We ran WC on cubic Li2AgIn (#216) and found that its calculated band-gap energy is 0.00 eV.
We ran PBE0@PBE on the (100) surface of monoclinic GaAlO3 (C2/m) (11.5 Å film) and found that its CBM depth below vacuum is 2.57 eV.